## SC16 GaAs, (111) face
r2SCAN+rVV10 results
surface energy: 0.8 J/m2
measured: GaAs (zinc-blende, F-43m): surface energy 0.86 J/m² ((110) face)

## Pr23Ru7Tl4 (space group P63mc, #186)
r2SCAN results
shear modulus: 19 GPa
Young's modulus: 51 GPa

## La2Sc2TeSe5 (space group Amm2)
r2SCAN+D4 results
shear modulus: 22 GPa
Young's modulus: 60 GPa

## Y4ZrRh2N (space group C2/c, #15), spin-orbit: if heavy
phonons alone in r2SCAN, at 300 K results
phonon-limited resistivity at 300 K in r2SCAN, with any correction for spin-orbit coupling: 136.20 μΩ cm
mean free path of electrons at 300 K in r2SCAN, with any correction for spin-orbit coupling: 2.4 nm

## Ti2NbGaH (space group P4/mmm, #123)
r2SCAN results
phonon-limited resistivity at 300 K along the best direction in r2SCAN: 79.35 μΩ cm
ratio of the highest to the lowest resistivity by direction in r2SCAN: 1.02
phonon-limited resistivity at 77 K by Ziman's formula in r2SCAN: 14.00 μΩ cm
rise of the phonon-limited resistivity with temperature at 300 K in r2SCAN: 0.359 % per K
Drude lifetime of the electrons at 300 K in r2SCAN: 4.4 fs
plasma energy in r2SCAN: 3.73 eV

## Na2Ca2N (space group P-3m1)
r2SCAN+rVV10 results
density: 1.64 g/cm³
energy above competing phases: 14 meV/atom
cohesive energy: 2.84 eV/atom
states at Fermi level: 0.34 per eV per atom

## TiGe3 (space group Pm-3m)
PBEsol results
net magnetic moment: 0.0 μB/atom

## In5Sn24Sb5 (space group F-43m, #216)
HSE06 results
computed band gap: 0.4 eV

## Mo2O3 (space group Ia-3, #206)
r2SCAN+U results
bulk modulus: 186 GPa

## Ta2N (space group P42/mnm, #136), (221) face
r2SCAN results
surface energy: 2.7 J/m2

## CaYB3O7 (space group Cmm2, #35)
r2SCAN results
formation energy: -3.1 eV/atom

## orthorhombic ZnSb
HSE06 results
computed band gap: 0.6 eV
measured: band gap 0.56 eV (298 K, from conductivity slope or optical absorption edge, not stated which)

## LiPt2Be2 (space group I4/mmm), (001) surface
r2SCAN results
work function: 3.0 eV

## As2Te2Se (space group C2/m)
r2SCAN+D4 results
bulk modulus: 23 GPa

## Pt5Ga3 (space group Cmmm, #65), (111) face
r2SCAN results
work function: 4.9 eV

## LaTa7O19 (space group P-6c2, #188)
r2SCAN with independent particles and HSE06's gap, at 589 nm results
birefringence at 589 nm, if that lies below the direct gap: 0.076
refractive index at 589 nm, if that lies below the direct gap: 2.22

## Sc10TaNb9O40 (space group C2)
r2SCAN results
remark: without LO-TO splitting
highest zone-center phonon frequency: 828 cm-1

## Sc2TeS2 (space group Immm, #71)
G0W0 with spin-orbit coupling results
computed band gap: 1.9 eV

## ScZrN (space group P-6m2, #187)
r2SCAN+rVV10 results
width of the hyperbolic range of photon energy: 0.00 eV
chroma C*: 6
lightness L*: 77
redness a*: -2
yellowness b*: 6
least plasma energy over polarisations: 1.36 eV

## BaReOs3Si4 (space group Cm)
BEEF-vdW results
density: 10.44 g/cm³
energy above competing phases: 96 meV/atom
states at Fermi level: 0.50 per eV per atom

## MoTc4Si3 (space group I4/mcm, #140)
r2SCAN results
net magnetic moment: 0.0 μB/atom

## Ti2NbO (space group Cmmm, #65), spin-orbit: if heavy
anisotropic Eliashberg theory in r2SCAN results
superconducting temperature by anisotropic Eliashberg theory in r2SCAN, with any correction for spin-orbit coupling: 0.0 K

## Ti3Co2Cu2Sb4 (space group P-4m2, #115)
r2SCAN results
net magnetic moment: 0.0 μB/atom

## PbHfSe3 (space group Pnma)
HSE06 results
computed band gap: 1.6 eV